DFT results

compound; system; theory; remark; energy of the heaped or upright form less the flat-lying form [eV]
W_6 on O-terminated TiN(111), O filling every site of the next N layer; adsorbed without reacting with the surface; PBEsol; "the same calculation in r2SCAN+rVV10 missed its lab check; an idealized termination"; -0.95